DFT results

Task: estimate the MACE-MPA-0 (machine-learned potential) result for Pb3Mo2O7 in I4/mmm.
Answer: cell volume per atom 14.7 Å³ per atom

Task: estimate the PBE result for K3Cl2Br in P-3m1.
Answer: a-axis lattice constant 5.451 Å, cell parameter along the c axis 6.895 Å, density 2.509 g/cm^3, mean nearest-neighbour distance 3.320 Å, shortest center-to-vertex distance in the Br coordination polyhedron 3.386 Å and maximum distance from Br to its first-shell neighbors 3.447 Å